* Mn3Cu3As2P in P-62m, no. 189: r²SCAN formation energy -0.27 eV/atom
* La2GaAlO6 in R-3, no. 148: r²SCAN formation energy -3.29 eV/atom
* LuMg2TaN4 in C2: r²SCAN formation energy -1.45 eV/atom
* MnFeBeB in Pmc21: r²SCAN formation energy -0.25 eV/atom